Calculated properties

crystal; symmetry; system; functional; maximum first-shell bond length around lead [Å]; ε_zz (z normal to the (100) plane) [%]
PbZrO3; Amm2; +1.5% biaxial strain in the (100) plane; DFT-PBEsol; 2.631; -1.061